When Sc3Pt2 [R-3] is calculated with DFT-r2SCAN, the nearest neighbours (Sc–Pt) is 2.69 Å.
When Zr₄CoCu [P4/mcc] is calculated with DFT-r2SCAN, the nearest neighbours (Co–Co) is 2.68 Å, the nearest neighbours (Cu–Cu) is 2.68 Å and the nearest neighbours (Zr–Co) is 2.69 Å.
When C₁₅H₁₃Br₃N₂O₃ [P-1] is calculated with r²SCAN+rVV10, the nearest neighbours (C–Br) is 1.90 Å.
We ran DFT-r2SCAN on La₂Cu₃Ga [Fmmm] and found that its nearest neighbours (Cu–Ga) is 2.48 Å, its nearest neighbours (Cu–Cu) is 2.50 Å and its nearest neighbours (La–Cu) is 3.14 Å.
When K₂CaCu₂Se₄ [C2/m] is calculated with r²SCAN+rVV10, the nearest neighbours (Cu–Se) is 2.39 Å, the nearest neighbours (Ca–Se) is 2.87 Å and the nearest neighbours (K–Se) is 3.29 Å.
When Y₆Ga₂Bi [Immm] is calculated with DFT-r2SCAN, the nearest neighbours (Ga–Ga) is 2.56 Å, the nearest neighbours (Y–Ga) is 2.91 Å and the nearest neighbours (Y–Bi) is 3.23 Å.
We ran r²SCAN+rVV10 on C₁₉H₂₁NO₃ [P1] and found that its nearest neighbours (H–O) is 0.97 Å, its nearest neighbours (C–H) is 1.08 Å, its nearest neighbours (C–O) is 1.23 Å, its nearest neighbours (C–N) is 1.35 Å and its nearest neighbours (C–C) is 1.39 Å.
We ran DFT-r2SCAN on Pt2CuGa [Cmmm] and found that its nearest neighbours (Pt–Cu) is 2.66 Å and its nearest neighbours (Pt–Ga) is 2.66 Å.
When Pd₅SbSe [P4/mmm] is calculated with DFT-r2SCAN, the nearest neighbours (Pd–Se) is 2.58 Å, the nearest neighbours (Pd–Pd) is 2.81 Å and the nearest neighbours (Pd–Sb) is 2.81 Å.
We ran r²SCAN+rVV10 on C12H20CoN10O6 [P-1] and found that its nearest neighbours (O–H) is 0.98 Å, its nearest neighbours (C–H) is 1.08 Å, its nearest neighbours (N–N) is 1.31 Å, its nearest neighbours (C–N) is 1.34 Å, its nearest neighbours (C–C) is 1.38 Å and its nearest neighbours (Co–O) is 2.06 Å.
We ran DFT-r2SCAN on MoNi2Ru [I-4m2] and found that its nearest neighbours (Mo–Ni) is 2.60 Å, its nearest neighbours (Mo–Ru) is 2.60 Å and its nearest neighbours (Ni–Ni) is 2.60 Å.
We ran DFT-r2SCAN on double perovskite Sr₂CaUO₆ and found that its nearest neighbours (U–O) is 2.08 Å, its nearest neighbours (Ca–O) is 2.33 Å and its nearest neighbours (Sr–O) is 2.49 Å.
When KScPuCl₆ [P-31c] is calculated with r²SCAN+rVV10, the nearest neighbours (Sc–Cl) is 2.52 Å, the nearest neighbours (Pu–Cl) is 2.81 Å and the nearest neighbours (K–Cl) is 3.07 Å.
We ran DFT-r2SCAN on Au8Ga [I4/mmm] and found that its nearest neighbours (Au–Au) is 2.85 Å and its nearest neighbours (Au–Ga) is 2.88 Å.
When CoTiF₆ [R-3] is calculated with r²SCAN+U, the nearest neighbours (Ti–F) is 1.88 Å and the nearest neighbours (Co–F) is 2.03 Å.
When Tl₃YBi₂Se₆ [C2/m] is calculated with r²SCAN+rVV10, the nearest neighbours (Y–Se) is 2.88 Å, the nearest neighbours (Bi–Se) is 2.94 Å and the nearest neighbours (Tl–Se) is 3.25 Å.